Simulation summary

Si (silicon), gallium-vacancy complex (Ga_Si–V_Si), charge 0, spin 1/2, about Cs symmetry, nucleus: Si with 4 Si at 2.35 to 2.37 Å, 5.95 Å from the atom with the most spin, mean of 2 alike by r2SCAN on HSE06 geometries → site spin magnetisation (Voronoi-cell integration) 0.024 electrons